Calculated properties

At the r2SCAN with semicore states level, an In atom (bonded to 5 O at 2.09 to 2.18 Å) in amorphous In-Zn oxide (In:Zn = 1:5) (defect-free, quenched sample 5) (remark: such values missed their lab check, which had only other elements; a learned potential made the glass) shows a ¹¹⁵In nuclear quadrupole coupling constant (C_Q) of 232 MHz.

At the PBEsol on HSE06 geometries level, Be on Ga's site next to Sn on Ga's site in β-Ga2O3 (C2/m) (charge +1, spin 1/2, on the Ga site with 4 O at a mean 1.84 Å and the Ga site with 6 O at a mean 2.00 Å, about Cs symmetry, nucleus: O with 1 Be at 1.95 Å and 2 Ga at 2.10 Å, with the most spin) shows a ¹⁷O isotropic hyperfine coupling constant of -26.7 MHz, an anisotropic ¹⁷O hyperfine coupling constant b (A∥ = a + 2b) of -95.8 MHz, a quadrupolar coupling constant χ of oxygen-17 of -8.74 MHz and an atomic spin population (Voronoi partitioning) of 0.665 electrons.

According to DD-PBE0 on HSE06 geometries, the complex formed by a Cl interstitial and a Se substitutional in silicon-I (spin-1/2 center with charge 0, near-Cs symmetry) (remark: probably depends on the cell's size; sensitive to the k-mesh) has a net spin magnetization summed over all Cl sites of 0.02 electrons, a net spin magnetization summed over all Se sites of 0.04 electrons and a net spin magnetization summed over all Si sites of 0.95 electrons.

According to r2SCAN-D4//ωB97X-D3(BJ), the gas-phase ligand exchange Pt(CH3)3Cp + AlCl3 → Pt(CH3)2CpCl + Al(CH3)Cl2 (remark: not checked against measurements; a lower saddle may exist) has a ΔH‡ (298 K, singlet path, vs. separated reactants) of 67.4 kJ mol⁻¹.

At the HSE06 on r2SCAN geometries level, an O atom (bonded to 3 In and 1 Ga; 3.14 Å from the defect) at interstitial H (charge +1; as a hydroxyl; nearest metals In at 2.4 Å, In at 2.4 Å, In at 2.7 Å, Ga at 2.7 Å and Ga at 2.9 Å) in a-In-Ga-O (cation ratio In:Ga = 2:1) (remark: such values missed their lab check; a learned potential made the glass) shows a C_Q(¹⁷O) of -2.02 MHz.

At the DFT (PBEsol) level, the band of the Si-O stretch of OH bonded to Si (mixed with the bend of OH bonded to Si; motion of the slab's own bonds; the higher in wavenumber of 2 such; 2 modes per cell) at the reacting site after the step O-H* + SiMe3(OMe) → O-SiMe2(OMe)* + CH4 on alpha-cristobalite SiO2 (101) surface carrying 4.9 × 10¹⁴ single silanols/cm² (cell area 1.6 nm²) (remark: not checked against measurements; the product may have lower forms; rough, from few k-points) shows an absolute IR intensity A per cell (E ∥ surface, both directions summed) of 130 km/mol.

At the r2SCAN+rVV10 level, a Te atom occupying an As lattice site in Al4 As1 Sb3 (No. 215) (ordered alloy) shows a net atomic charge of Te from Bader analysis, defect charge state +1 of -1.42 e.

According to r2SCAN+rVV10, the etch step (*Ge)2GeCl2 + HF(g) → (*Ge)GeCl2F + *GeH (HF breaking the Ge-Ge back bond; once the site has reacted with 1 Cl2) on Ge(100)-(2×1), with one Cl on each dimer atom (1.28 nm² cell) (remark: includes the strain of a crowded layer) has a change in surface-normal dipole per cell with products adsorbed vs. the pre-reaction surface (outward positive) of 0.02 e Å.

At the r2SCAN+rVV10 level, an epitaxial two-monolayer Cu film constrained to the in-plane lattice of its Pt(111) substrate (remark: the slab's magnetism may be an artefact; the added element's arrangement is assumed) shows a work function φ of 4.5 eV.

At the r2SCAN ΔSCF on r2SCAN+rVV10 geometries level, a C atom (in C6H14N; bonded to H, N and 2 C; C-N 1.50 Å, C-C 1.53 Å) of the adsorbed product of the step SiH3(NiPr2) → SiH3* + NiPr2* on Mo(110)-(2×1) with 0.5 ML of O in threefold hollow sites (adsorbate coverage of 0.89 per nm²) (remark: not checked against measurements; the product may have lower forms) shows a core-level C 1s binding-energy shift (relative to C bonded to H, N and 2 C in gaseous SiH3(NiPr2), after adding the adsorbate-free surface's work function) of -1.18 eV, an initial-state part of the C 1s shift (relative to C bonded to H, N and 2 C in gaseous SiH3(NiPr2), after adding the adsorbate-free surface's work function) of 1.06 eV and a final-state (screening) part of the C 1s shift (relative to C bonded to H, N and 2 C in gaseous SiH3(NiPr2), after adding the adsorbate-free surface's work function) of -2.24 eV.

At the r2SCAN meta-GGA level, an O atom (bonded to 3 In and 1 Ga; 3.07 Å from the defect) at an O vacancy (charge 0; the missing O was bonded to 1 In, 1 Ga and 1 Zn; nearest metals In at 1.8 Å, Ga at 2.5 Å, Zn at 2.6 Å, Zn at 2.7 Å and In at 3.3 Å) in amorphous In-Ga-Zn oxide (In:Ga:Zn = 3:2:1) (remark: not checked against measurements; a learned potential made the glass; it may ionize in a larger cell; with the core hole its sign may differ) shows an initial-state O 1s core-level binding energy shift relative to the O average in the defect-free film of -0.08 eV and an O 1s BE shift (initial state only, same atom, defective minus pristine) of -0.12 eV.

At the r2SCAN meta-GGA level, heavily oxygen-doped 3C-SiC (F-43m) with 1.56% silicon-site substitution (7.6×10²⁰ cm⁻³) (neutral dopants in a periodic supercell, undoped r2SCAN lattice parameters, C2v site symmetry, without SOC) (remark: not checked against measurements; one dopant per cell can't show mixed charge states) shows a ratio of free-carrier concentration in the host bands to dopant concentration of 0.00.

According to harmonic transition-state theory on optB88-vdW//rev-vdW-DF2, the reaction Ti(CH3)2Cp2* → Ti(cyclo[CCHCHCHCH])(CH3)2(Cp)* + H* on Si-terminated C54-TiSi2(111) precovered with 3.9 N(CH3)2 per nm² (1.82 nm² cell) (remark: the same calculation in rev-vdW-DF2 missed its lab check on clean surfaces' barriers; the surface itself rearranges; the layer rearranges into a higher form than its reference, and a lower one may exist; the search may have missed a lower arrangement of the layer; the barrier may be far too high, as the top wasn't joined to the reactant; no saddle, as the path falls straight to the products; may be too fast, as any rise to the separated fragments isn't counted) has a log10 of the forward rate constant in s⁻¹ at 200 °C of -10.9, a log10 of the forward rate constant in s⁻¹ at 300 °C of -6.9, a log10 of the forward rate constant in s⁻¹ at 400 °C of -4.1 and a common logarithm of the reaction probability per surface collision from the gas phase at 300 °C, layer blocking not included of -18.0.

At the binary-encounter-Bethe (BEB) theory on Hartree-Fock orbitals with an ωB97M-V threshold level, gaseous Te(SiMe3)F (name: fluoro(trimethylsilyl)tellurium) (remark: this method missed its lab check) shows a total electron-impact ionization cross section at the peak of 17.2 Å².

At the PBEsol ΔSCF on HSE06 geometries level, an O atom (bonded to 2 Si at 1.66 to 1.67 Å with an angle of 166°; 3.3 Å from the defect's centre; 2.8 Å into the amorphous SiO2 from the Si0.75Ge0.25/SiO2 interface at the channel's lower face) at a Si dangling bond (backed by two Ge and one Si) with Sb in place of the Si (charge 0; 0.2 Å into the Si0.75Ge0.25 from the Si0.75Ge0.25/SiO2 interface at the channel's lower face) in a stack of HfO2/SiO2 on (001) Si0.75Ge0.25 coherently strained to silicon (remark: atoms' shifts narrowly missed their lab check; one small model of the interface; the alloy is an ordered stand-in) shows an O 1s CLS vs. the average BE in the interior of the defect-free a-SiO2 layer atop the channel of 0.33 eV, an initial-state part of the O 1s shift relative to the mean line inside the amorphous SiO2 on the channel's upper face without the defect of 0.72 eV and a final-state part of the O 1s CLS referenced to the defect-free amorphous SiO2 mean line on the channel's upper face of -0.39 eV.

According to HSE06 hybrid DFT, O-site vacancy in amorphous quaternary In–Sn–Zn–O, In:Sn:Zn = 3:1:2 (remark: a learned potential made the glass; probably too shallow; leaves out levels buried in the valence band; some of its traps are shallow in r2SCAN, and may ionise in a larger cell) has a scatter (standard deviation) over sites of the occupied Kohn-Sham defect level, q = 0 of 0.41 eV.

At the r2SCAN meta-GGA level, the complex formed by a N atom occupying an O lattice site and an Al atom occupying an Y lattice site in cubic yttrium(III) oxide (No. 206) (charge +4, C1 symmetry, atom: the defect's N, with 2 O, 1 Al and 2 Y as neighbours) shows a highest single-atom vibrational wavenumber with all other atoms frozen of 975 cm⁻¹, a single-atom vibrational frequency along the axis of intermediate stiffness with all other atoms frozen of 752 cm⁻¹ and an Einstein-oscillator wavenumber ν̃_E for one atom vibrating along its axis of smallest force constant in an otherwise rigid lattice of 348 cm⁻¹.

According to HISS, oxygen-vacancy–fluorine complex near the interface of an amorphous HfO2 film on amorphous InGaZnO4 (depth in a-InGaZnO4 = 2.0 Å, relative to interface 2) (remark: one site in one model; shallow levels aren't counted) has a most stable charge state over the full EF range of the a-InGaZnO4 bandgap of 1 e.

According to HSE06 hybrid DFT, the complex formed by an Y atom occupying a Zr lattice site and a Nb atom occupying a Zr lattice site in monoclinic zirconium oxide (No. 14) (charge +1, spin 1/2, about C1 symmetry, nucleus: O with 3 Zr at 2.07 to 2.19 Å, 2.68 Å from the atom with the most spin) has an oxygen-17 hyperfine interaction tensor eigenvalue closest to zero of 0.44 MHz, an intermediate-magnitude principal value of the ¹⁷O hyperfine tensor of 0.60 MHz, a ¹⁷O A-tensor eigenvalue of largest magnitude of -31.6 MHz and a core-polarization contribution to the ¹⁷O isotropic hyperfine coupling constant of 9.04 MHz.

At the r2SCAN meta-GGA level, SiGe (F-43m) with O replacing 1.56% of the Si atoms (3.7×10²⁰ cm⁻³) (ordered alloy, periodic array of neutral dopants, at the undoped r2SCAN lattice, lowest competing form, site symmetry mm2) (remark: not checked against measurements) shows an energy relative to the preferred configuration with 3m site symmetry of 0.03 eV, an average bond length around O of 2.343 angstrom, a length of the shortest bond to oxygen of 1.899 angstrom, a longest bond length around O of 2.788 angstrom and a shift of O away from its nominal lattice site of 0.69 angstrom.

At the HSE06 hybrid DFT level, a V_Ge center in the near-interface region of SiO2-on-Si0.75Ge0.25(110) with Si0.75Ge0.25 strained in plane to Si (2.8 Å into the Si0.75Ge0.25 from interface 1, site bonded to 4 Si) (remark: one site in one model) shows a net spin magnetic moment in charge state 0 of 0.00 μ_B and a shortest Si···Si separation across the vacancy, charge state 0 of 2.53 angstrom.

At the r2SCAN molecular dynamics level, the recoil ejection of AlCl from the surface of (111) surface of aluminum, initially bare, with 4.8 chlorine atoms added per square nanometer (kick along the outward normal to the group fragment of 1 Al and 1 Cl as a whole, which has 3 Al-Cl bonds to the surface and whose Al lies 2.08 Å below the highest atom, 0.83 nm² cell at 0 K, one trajectory after a recoil of 6.75 eV, the departing fragment being the kicked atoms with any ligands that hung on them, less any that have broken away) shows a KE_⊥ of the departing fragment at 12.98 fs of 5.45 eV, a KE_⊥ of the departing fragment at 25.93 fs of 3.27 eV, a KE_⊥ of the departing fragment at 45.68 fs of 0.97 eV, a KE_⊥ of the departing fragment at 207.19 fs of 2.39 eV, a KE_⊥ of the departing fragment at 225.35 fs of 1.36 eV and a KE_⊥ of the departing fragment at 275.06 fs of 0.28 eV.

At the HISS level, an Ir atom occupying a Ti lattice site in rutile titania (net magnetization 2 μB (q = +3), 3 μB (q = +2)) (remark: the spin is unsure; depends on the cell's size) shows a configuration-coordinate difference ΔQ between the q = +3 and q = +2 equilibrium geometries of 2.36 amu^½ Å and a maximum displacement of any atom between the q = +3 and q = +2 geometries of 0.15 angstrom.

At the PBEsol on HSE06 geometries level, the complex formed by a Be atom occupying a Ga lattice site and a B atom occupying a Ga lattice site in wurtzite gallium(III) nitride (charge 0, spin 1/2, about Cs symmetry, nucleus: B with 4 N at 1.60 to 1.67 Å, part of the defect, 1.6 Å from the atom with the most spin) shows a ¹¹B isotropic HFCC of -15.9 MHz, an A_dip(¹¹B) (A∥ = A_iso + 2A_dip) of 2.04 MHz, a ¹¹B nuclear quadrupole coupling eQV_zz/h of 0.30 MHz and an atomic spin population (Voronoi partitioning) of -0.006 electrons.

At the r2SCAN meta-GGA level, a Zn atom (bonded to 4 O and 1 H; to 4 O without the defect; 1.89 Å from the defect) at an O vacancy with one H 2.1 Å away (charge -1; as H on metal; the missing O was bonded to 1 Ga and 2 Zn; the metals nearest to the vacant site are Ga at 1.5 Å, Zn at 1.6 Å, Zn at 1.9 Å, Ga at 3.3 Å and Zn at 3.4 Å) in amorphous oxide with a metal composition of In:Ga:Zn = 1:1:4 (remark: not checked against measurements; a learned potential made the glass; it may ionize in a larger cell; metals trap two of the electrons, and in HSE06 such forms are almost never as stable as charge +1; without the cell's charged background, about 0.2 eV higher per unit of positive charge; with the core hole its sign may differ) shows an initial-state Zn 1s core-level binding energy shift relative to the Zn average in the defect-free film of 0.21 eV and a Zn 1s BE shift (initial state only, same atom, defective minus pristine) of -0.11 eV.

At the r2SCAN+rVV10//rev-vdW-DF2 level, the reaction Ru(tmm)(CO)3(g) + 6 AlH3(N(CH3)3)(g) → RuAl6(s) + 6 N(CH3)3(g) + 4/3 CH3CHCH2(g) + 3 CO(g) + 8 H2(g) (tmm: trimethylenemethane) (remark: this method missed its lab check, putting depositions too far uphill) shows a ΔE_elec of reaction of -0.28 eV, a thermodynamic driving force as ΔG of reaction at 200 °C, each gas at 1 bar of -7.58 eV, a thermodynamic driving force as ΔG of reaction at 300 °C, each gas at 1 bar of -9.01 eV and a thermodynamic driving force as ΔG of reaction at 400 °C, each gas at 1 bar of -10.46 eV.

At the DD-RSH-CAM level, a Pd atom occupying a Si lattice site in zirconium orthosilicate (ZrSiO4) (No. 141) (remark: less sure for a partly filled d or f shell) shows a (2-/3-) charge transition level above the VBM of 5.75 eV, a (2-/3-) charge transition level below the CBM of 2.25 eV, a (3-/4-) charge transition level above the VBM of 7.31 eV and a (3-/4-) charge transition level below the CBM of 0.69 eV.

According to rev-vdW-DF2, the reaction NiCp(NO)* → Ni(Cp)* + NO* on Si-terminated NiSi2(111) precovered with 5.2 I per nm² (surface cell area 1.15 nm²) (remark: this method missed its lab check on clean surfaces' barriers) has a transition-state level on the energy profile, with the gas-phase reactant as zero of -0.22 eV.

According to r2SCAN-D4//ωB97X-D3(BJ), the gas-phase dissociative electron attachment e⁻ + NbF5(NHMe2) → NbF4(NHMe2) + F⁻ (remark: not checked against measurements) has a minimum energy thermochemically required for the reaction at 0 K of 2.42 eV.

According to r2SCAN meta-GGA, the 11 O atoms (those within 4 Å of the defect) at an O vacancy (charge +2; the missing O was bonded to 2 Ga and 1 Zn; nearest metals Zn at 2.1 Å, Ga at 2.1 Å, Ga at 2.5 Å, Ga at 3.1 Å and Ga at 3.7 Å) in amorphous Ga-Zn oxide (Ga:Zn = 1:1) (remark: not checked against measurements; a learned potential made the glass; includes a lasting rearrangement of the glass; without the cell's charged background, about 0.2 eV higher per unit of positive charge) has a mean O 1s binding energy shift in the initial-state approximation, relative to the same atoms without the defect of 0.05 eV.

At the r2SCAN meta-GGA level, InSb (F-43m) with Be replacing 3.12% of the In atoms (4.5×10²⁰ cm⁻³) (ordered doping with neutral centers, lattice parameters constrained to undoped r2SCAN+rVV10 values, excluding spin-orbit coupling) (remark: the same calculation in HSE06 missed its lab check) shows a theoretical change in the gap between the host-like VBM and CBM on doping of 0.031 eV.

According to DFT (PBEsol), W diffusion along the coincidence interface of Ru(0001) with Ta-terminated WC-type TaN(0001) (16:13 surface unit cells, twist angle 13.9°, in-plane strain in TaN of 2.2% and 2.2%) (remark: the same calculation in r2SCAN missed its lab check; an idealized interface; metastable, as the host can rebuild around the defect) has an Em(W_Ru–V_Ru) along [2-1-10] of 2.93 eV and an Em(W_Ru–V_Ru) along [01-10] of 2.93 eV.